DFT results

CaBi2Se4 [No. 166] by AMSET (on HSE06's bands) → electron drift mobility in the photodiode 124.6 cm2/V·s, μp in the photodiode 39.7 cm2/V·s
Sr2CeO4 [No. 55] by AMSET (on r2SCAN's bands) → electron drift mobility in the photodiode 1.0 cm2/V·s, μp in the photodiode 2.8 cm2/V·s